DFT results

Calculations on intermetallic Ta2In3 in P4/m, #83 with PET-OMat-S (machine-learned potential) yield a formation energy of 0.26 eV/atom.
With DFT (r2SCAN), we obtain for HfO6SnTe2Zr2 in Fmm2, #42 a formation energy of -2.47 eV/atom.
With DFT (LDA), we obtain for GePd2Si in Pmn21, #31 (remark: doubtful: it includes the strain energy of another functional's geometry) a formation energy of -0.56 eV/atom.
With SevenNet-l3i5 (machine-learned potential), we obtain for In2Hf2O7 (indium hafnium oxide) in C2/m, #12 a formation energy of -2.53 eV/atom.
With DFT-PBEsol, we obtain for Co3PtS2Si in R-3m, #166 a formation energy of -0.15 eV/atom.
Calculations on AsIn10P8Sb in Pm, #6 with DFT-PBE yield a formation energy of -0.20 eV/atom.
Calculations on HgSeTeZn in P3m1, #156 with WC yield a formation energy of -0.25 eV/atom.
With TPSS, we obtain for AlAsIn4P4 in Cm, #8 (remark: doubtful: it includes the strain energy of another functional's geometry) a formation energy of -0.27 eV/atom.
Calculations on V6Cu6B (vanadium copper boride) in Fd-3m, #227 with DFT-PBE yield a formation energy of 0.12 eV/atom.
With DFT-PBE, we obtain for intermetallic Ti3Nb2Al11 in P4mm, #99 a formation energy of -0.40 eV/atom.
With DFT-PBE, we obtain for Pd3In2AlI2 (palladium indium aluminum iodide) in I-4m2, #119 (remark: doubtful: it includes the strain energy of another functional's geometry) a formation energy of -0.39 eV/atom.
With DFT-PBE, we obtain for RuIr2VO8 (ruthenium iridium vanadium oxide) in Cmm2, #35 a formation energy of -1.23 eV/atom.
With DFT (LDA), we obtain for TaWO4 (tantalum tungsten oxide) in Cmmm, #65 (remark: doubtful: it includes the strain energy of another functional's geometry) a formation energy of -2.55 eV/atom.
Calculations on Mg2Zn2S3Se in P3m1 with PET-OMat-S (machine-learned potential) yield a formation energy of -1.08 eV/atom.
Calculations on HfCo3P2 (hafnium cobalt phosphide) in P6/mmm, #191 with PET-OMat-S (machine-learned potential) yield a formation energy of -0.67 eV/atom.
With DFT (LDA), we obtain for AsK4PZn in R3m, #160 a formation energy of -0.44 eV/atom.